DFT results

| crystal | case | theory | remark | ΔEB(Hf 4f7/2) relative to Hf bound to 4 Br in HfBr4(g) [eV] | initial-state contribution to the Hf 4f7/2 core-level shift relative to Hf bonded to 4 Br in gas-phase HfBr4 [eV] | final-state contribution to the Hf 4f7/2 core-level shift relative to Hf bonded to 4 Br in gas-phase HfBr4 [eV] |
|---|---|---|---|---|---|---|
| non-crystalline HfO2 carrying 6.7 OH per nm² of surface | Hf atom (bonded to 4 Br, and to 2 O of the surface) of intact adsorbed HfBr4, adsorption density 0.84 nm⁻² | r²SCAN ΔSCF on r²SCAN+rVV10 geometries | not checked against measurements; one small patch, and a learned potential made the glass; less sure for a transition metal in a compound | -2.26 | -1.35 | -0.91 |